Calculated properties

| compound | symmetry | method | result |
|---|---|---|---|
| AgIn2Sn2 | Fmm2, no. 42 | TPSS | density of states within about 0.2 eV of the Fermi level 0.468 states/eV per atom |
| Ca3PH3 | Pm-3m, no. 221 | HSE06@PBE | theoretical smallest direct gap 4.050 eV |